Crystal	Case	Method	e²qQ/h for ⁶⁹Ga [MHz]	ηQ	Site spin magnetisation (Voronoi-cell integration) [electrons]	Integrated s spin density inside the atomic PAW sphere [electrons]	net p-electron spin within the atom's projector augmented-wave sphere [electrons]	d-projected spin magnetization within the atom's PAW sphere [electrons]
wurtzite gallium nitride	complex of a Sc-on-Ga substitution and a Mn-on-Ga substitution, charge +1, spin 3/2, about Cs symmetry, nucleus: Ga with 4 N at 1.93 to 1.97 Å, 3.19 Å from the atom with the most spin, mean of 2 alike	DFT-HSE06	13.4	0.31	0.013	0.005	0.009	0.001